{"formula": "Al(N(CH3)2)2I adsorbed on Al-terminated θ-CuAl2(001)", "xc": "rev-vdW-DF2", "shortest adsorbate-surface Al-Al bond length [Å]": 2.62, "d(N_ads–Al_surf), shortest [Å]": 2.02, "maximum Al-N bond length within the adsorbate [Å]": 1.97, "maximum C-N bond length within the adsorbate [Å]": 1.49, "d(Al–I) in the adsorbate [Å]": 2.56}
{"formula": "methylated amorphous SiO2 (a model of SiOCH), with 2.8 Si-CH3 and 1.4 OH per nm²", "case": "tricarbonyl(trimethylenemethane)ruthenium adsorbed on a full inhibitor layer of (dimethylamino)trimethylsilane (bound by SiMe3(NMe2) + H* → SiC3H9* + C2H7N; 0.7 per nm²), 1.45 nm² cell, gas at 10 Pa", "xc": "transition-state theory on ωB97M-V//r2SCAN+rVV10", "remark": "not checked against measurements; one patch of a glass that a learned potential made; the slab may have a lower form; with estimated vibrations", "log10 θeq of the intact molecule at 250 °C, neglecting reactions": -8.9}
{"formula": "Hf₀.₅Zr₀.₅O₂ (polar orthorhombic, Pca2_1) co-doped with Y on 6.25% and Ce on 3.12% of cation sites, with charge-compensating vacancies on 1.56% of the O sublattice", "case": "σ = 0, one Zr₁₅Hf₁₄Y₂CeO₆₃ SQS supercell, coherent polarization reversal with polar/spacer layer exchange", "xc": "DFT-PBEsol", "remark": "not checked against measurements", "transition-state energy for polarization switching, relative to the initial polar state [meV per formula unit]": 42.3, "relative energy of the reversed state (initial state = 0, dopants not redistributed) [meV per formula unit]": 20.2, "half the switched polarization along c [μC cm⁻²]": 46.6}
{"formula": "the aqueous cleavage of the B-N bond of B(NH2)(OH)-NHB(NH2)2 (a cluster model of boron nitride) by OH⁻", "case": "3 further explicit waters, etchant at 1 mol/L, associative path", "xc": "B3LYP-D4/C-PCM", "remark": "this method missed its lab check", "increase in Gibbs energy at 25 °C across the pair of points setting the barrier in ωB97M-V [kJ mol⁻¹]": 87.1}
{"formula": "Ti(CH₃)₂* → Ti(CH₃)* + CH₃* on N/Ti-terminated TiN(100)", "xc": "harmonic transition-state theory on rev-vdW-DF2", "remark": "this method missed its lab check on barriers", "log10 of the forward rate constant in s⁻¹ at 200 °C": -1.9, "log10 of the forward rate constant in s⁻¹ at 300 °C": 1.1, "log10 of the forward rate constant in s⁻¹ at 400 °C": 3.2, "log10(k_rev/s⁻¹) at 300 °C, per site at unit coverages": 12.3}
{"formula": "otherwise H-covered Si(001)-2×1", "case": "band of the antisymmetric Si-H stretch of SiH3 bonded to Si (4 modes per cell) at the reacting site after the step Si2H6(g) → SiH3* + SiH3* (at the two atoms of one dimer (bare Si and bare Si)), 2.4 nm² cell", "xc": "DFT-PBEsol", "remark": "not checked against measurements; the product may have lower forms; rough, from few k-points", "infrared band strength per cell, summed over the two in-plane axes [km/mol]": 330}
{"formula": "alpha-Al₂O₃", "case": "Os-on-Al substitution (Os_Al), net magnetization 3 μB (q = +2), 2 μB (q = +1)", "xc": "HSE06 + one-dimensional multiphonon theory", "remark": "depends on where the coupling is taken; such values missed their lab check badly, and real capture can be far faster", "hole capture cross-section σp at room temperature via direct multiphonon emission, defect charge q = +1 before capture [cm²]": 5.8e-22, "hole capture cross-section σp at 150 K via direct multiphonon emission, defect charge q = +1 before capture [cm²]": 6.2e-23, "hole capture cross-section σp at 450 K via direct multiphonon emission, defect charge q = +1 before capture [cm²]": 2.3e-21, "direct multiphonon hole capture coefficient at room temperature for the defect in charge state +1 [cm³/s]": 4.6e-15, "local Arrhenius activation energy of the cross-section for capturing a hole at charge +1, near 300 K [eV]": 0.08}
{"formula": "hydrogenated amorphous silicon carbonitride (SiCN:H) with 39% H (modelled as Si36N22C28H54)", "case": "reaction Si-H + NH3 → Si-NH2 + H2 of one molecule with one Si-H bond, at one 1.5 Å bond picked for a low transition state, with the attacked Si bonded to 2 H, 1 N and 1 C, and the leaving H to 1 Si, with the molecule beside it, before it reacts", "xc": "r2SCAN+rVV10", "remark": "the glass is a bond-switching model", "r(Si_attacked–H_leaving) [Å]": 1.49, "Si–N distance (attacked atom to the molecule's N) [Å]": 3.65, "r(N_mol···H_transferred) [Å]": 1.02, "leaving-H to transferred-H distance [Å]": 4.17}
{"formula": "ML GeS (structure type: SnS)", "case": "in a form with the polar displacement along the diagonal, on its own relaxed lattice", "xc": "DFT-PBEsol", "remark": "not checked against measurements", "energy relative to the polar phase [meV per 4-atom cell]": 19.73}
{"formula": "interstitial Zn atom in amorphous hydrogenated silicon carbonitride, a-SiCN:H, containing 21 at.% H", "case": "charge state q = +2, electron chemical potential at midgap, average over the cells' most stable sites", "xc": "HSE06 on r2SCAN geometries", "remark": "not checked against measurements; the glass is a bond-switching model; the guest binds to a flaw of the glass in some cells; the glass settled further in some cells", "solution energy referenced to the isolated Zn atom [eV]": 0.36}
{"formula": "TiO₂:Mg (rutile, 1 Mg_Ti + 1 V_O in 16 f.u.)", "case": "energetically most favorable arrangement found, stress-free monoclinic cell (Cm)", "xc": "DFT-PBEsol", "remark": "not checked against measurements", "lowest zone-centre optical mode frequency (47-atom cell, LO–TO splitting neglected) [cm⁻¹]": 56, "frequency of the highest zone-center optical mode (47 atoms per cell, no LO/TO splitting) [cm⁻¹]": 852}
{"formula": "am-InGaZnO₄", "case": "O atom (bonded to 1 In and 2 Ga; 2.64 Å from the defect) at interstitial H (charge -1; as H on metal; nearest metals Zn at 1.6 Å, Zn at 1.7 Å, Ga at 2.5 Å, Ga at 2.8 Å and In at 3.5 Å)", "xc": "DFT (r2SCAN)", "remark": "such values missed their lab check; a learned potential made the glass; usually not the lowest form at this charge; includes a lasting rearrangement of the glass", "¹⁷O quadrupolar coupling constant C_Q [MHz]": 5.77, "quadrupolar asymmetry parameter ηQ": 0.28}